First-principles data

With TASK, we obtain for a Ni dopant on a Co site in Cr2CoGaO6 (R3, No. 146) (25% Ni substitution) (remark: doubtful) a calculated largest energy gap near the Fermi level of 1.194 eV.
Calculations on SnGe2SSe5 (Cm, No. 8) with PET-MAD-S 1.6+D3(BJ) (machine-learned potential) yield a bulk modulus B of 41 GPa.
Calculations on Rb5H3Cl2 (010) (C2/m, No. 12) (slab thickness = 6.5 Å) with vdW-DF-cx (remark: doubtful: it includes the strain energy of another functional's geometry) yield a specific surface energy of 0.4 J/m².
With LDA, we obtain for U2Ni3Al (10-10) (P6_3/mmc, No. 194) (slab thickness = 4.5 Å) an average DOS within approximately ±0.2 eV of the Fermi level of 2.276 states/eV per atom, an electron spin polarization in an energy window around EF of 34.41 % and a largest atomic spin magnetic moment of 1.492 Bohr magnetons.
Calculations on N substituting for B in ZrFe3B2 (P6/mmm) (1 in 12) with HSE06 (remark: doubtful: it includes the strain energy of another functional's geometry) yield a ΔE_sub of 1.5 eV.
Calculations on the neutral Al vacancy (10-fold site) in CaFe4Al8 (I4/mmm, No. 139) (relative to the pure elements, supercell of 26 atoms) with r²SCAN yield a defect formation energy of 2.5 eV.
With vdW-DF3-opt2, we obtain for ZrTa3Al2C2 (11-20) (P3m1, No. 156) (slab thickness = 7.8 Å) (remark: doubtful: it includes the strain energy of another functional's geometry) a specific surface energy of 2.9 J/m².
With PBEsol, we obtain for RhPtGe (110) (F-43m, No. 216) (slab thickness = 4.1 Å) an average DOS within approximately ±0.2 eV of the Fermi level of 1.133 states/eV per atom.
Calculations on the neutral Zn vacancy in CdZn2Se3 (I-4m2, No. 119) (relative to the pure elements, supercell of 30 atoms) with PBEsol+D3(BJ) (remark: doubtful: it includes the strain energy of another functional's geometry) yield a defect formation energy of 3.3 eV.
With N12, we obtain for a Sn dopant on an Al site in YPd5Al2 (Fmmm, No. 69) (substituted fraction x = 1/8) an average DOS within approximately ±0.4 eV of the Fermi level of 0.273 states/eV per atom.
With r²SCAN, we obtain for the neutral N vacancy (site 4 of 6) in Hf3Zr2VN6 (P4mm, No. 99) (calculated in a cell of 48 atoms) (remark: not the ground state) an average DOS within approximately ±0.4 eV of the Fermi level of 0.344 states/eV per atom, an electron spin polarization in an energy window around EF of 16.70 % and a largest atomic spin magnetic moment of 1.951 Bohr magnetons.
Calculations on Mn2InTaO6 (R3) with evGW@r2SCAN yield a calculated largest energy gap near the Fermi level of 4.306 eV and a calculated occupied-unoccupied gap of 4.306 eV.
Calculations on TaPt2S3Se3 (Cm, No. 8) with LDA yield an average DOS within approximately ±0.2 eV of the Fermi level of 0.494 states/eV per atom.
With HSE06, we obtain for Li2TlAsSe4 (I-42m) a calculated energy band gap of 1.6 eV.
Calculations on a neutral interstitial C atom in SrScPt2In (I-4m2, No. 119) (calculated in a cell of 25 atoms) with MVS yield an average DOS within approximately ±0.4 eV of the Fermi level of 0.518 states/eV per atom.
Calculations on CoRhZnB (P2_1, No. 4) with HSE06 yield an average DOS within approximately ±0.4 eV of the Fermi level of 0.309 states/eV per atom.
With vdW-DF2, we obtain for the neutral Sn vacancy (site 1 of 4) in a sheet of MgSn4ZnO6 (calculated in a cell of 36 atoms) a calculated largest energy gap near the Fermi level of 1.643 eV and a calculated occupied-unoccupied gap of 0.333 eV.
With r²SCAN, we obtain for Nb2Pt3 (001) (Immm, No. 71) (slab thickness = 7.1 Å) a mean NN distance of 2.779 Å, a vertical distance between the film's topmost and bottommost nuclei of 5.706 Å and a shortest nearest-neighbor distance of 2.774 Å.
Calculations on Ruddlesden-Popper Sr3Fe2O6 (101) (slab thickness = 7.5 Å) with SevenNet-0 (machine-learned potential) (remark: not the ground state) yield a specific surface energy of 0.7 J/m².
With MACE-MPA-0 (machine-learned potential), we obtain for MnAg7AuCu2 (Cm, No. 8) a V/N of 17 Å3/atom.
With mBEEF, we obtain for a Pd dopant on a Bi site (6-fold site) in BiO2 (P-1, No. 2) (substituted fraction x = 1/12) a M_tot per cell of 1 Bohr magnetons and a largest atomic spin magnetic moment of 0.163 Bohr magnetons.
Calculations on ZrPt4Pd (010) (Cmcm, No. 63) (slab thickness = 11.9 Å) with r2SCAN+SOC (remark: doubtful: it includes the strain energy of another functional's geometry) yield a specific surface energy of 2.3 J/m².
Calculations on Al3InPAsSb2 (Amm2, No. 38) with OFR2 yield a V/N of 26 Å3/atom.
Calculations on Ir2Co2NiAl5 (P2/m) with BEEF-vdW (remark: doubtful: it includes the strain energy of another functional's geometry) yield a heat of formation of -0.7 eV atom⁻¹.
Calculations on a (001)-cut slab of Ni5GeAs2 (approximately 11 Å thick, indexed in the ordered unit cell, with Bi on the outermost As sites) with HSE06 yield an average DOS within approximately ±0.2 eV of the Fermi level of 0.312 states/eV per atom.
Calculations on Rh5CoAl4 (110) (P4/mmm, No. 123) (slab thickness = 4.2 Å) with PBEsol yield an average DOS within approximately ±0.2 eV of the Fermi level of 0.819 states/eV per atom, an electron spin polarization in an energy window around EF of -30.80 % and a largest atomic spin magnetic moment of 2.033 Bohr magnetons.
With r2SCAN+D3(BJ)-ATM, we obtain for a 2D sheet of SnTeS4 (P2/m, No. 10) (4-layer stack) a calculated Eg^dir of 1.194 eV.
Calculations on a Ga dopant on an In site in a sheet of InS (substituted fraction x = 1/18) with PBEsol yield a ΔE_sub of -0.2 eV.
Calculations on Hg2SnGeAs4 (I-4, No. 82) with HSE06 (remark: doubtful: the k-points may have missed a band edge, or a crossing of bands) yield a calculated occupied-unoccupied gap of 0.032 eV.
With HSE06, we obtain for Pb substituting for Hf in ScHfN2 (P4/mmm) (1 in 8) an average DOS within approximately ±0.4 eV of the Fermi level of 0.152 states/eV per atom.
With r²SCAN, we obtain for BaLaCuS2Se (Cmcm) an a of 4.189 Å, a cell length b of 13.77 Å and a cell parameter along the c axis of 11.13 Å.
With PBEsol, we obtain for Ti3MoCo2SiGe2 (Pm) a V/N of 14 Å3/atom.